Simulation summary

DFT (r2SCAN) run on tetragonal La2Cu4GeP3 (space group P-4m2, No. 115) finished: near-Fermi-level density of states (DOS, window half-width ≈ 0.4 eV) = 0.162 states/eV per atom
HSEsol run on Ga5AlN5As (space group Cm) finished: near-Fermi-level density of states (DOS, window half-width ≈ 0.4 eV) = 0.026 states/eV per atom
BEEF-vdW run on trigonal Ta2Ru (space group P-3m1, No. 164), substitutional osmium on the ruthenium site (Os(Ru)), 1 in 12 finished: near-Fermi-level density of states (DOS, window half-width ≈ 0.4 eV) = 0.537 states/eV per atom
r2SCAN+rVV10 run on PtPd3Se8 (space group C2/m), neutral Se interstitial, 36-atom cell finished: near-Fermi-level density of states (DOS, window half-width ≈ 0.4 eV) = 0.372 states/eV per atom